First-principles data

| formula | symmetry | system | method | density of electronic states g(E) within roughly 0.4 eV on either side of the Fermi level [states/eV per atom] |
|---|---|---|---|---|
| ScNi2Al3 | P6_3/mmc | Zn at the Ni position (Zn_Ni), 1 out of 16 | r2SCAN | 0.390 |